Calculated properties

Task: estimate the PBEsol result for the band of the Si-O stretch of OH bonded to Si (mixed with the motion of the slab's own bonds; the higher in wavenumber of 2 such; 2 modes per cell) at the reacting site before the step O-HfCl3* + MeNH2 → O-HfCl2(NHMe)* + HCl (earlier: HfCl4 binds at O-H and loses Cl as HCl) on OH-terminated α-cristobalite SiO2(101) with 4.9 single Si-OH groups per nm² (in-plane cell area of 1.6 nm²) (remark: such values missed their lab check in r2SCAN+rVV10).
Answer: intensity-weighted average harmonic wavenumber 970 cm^-1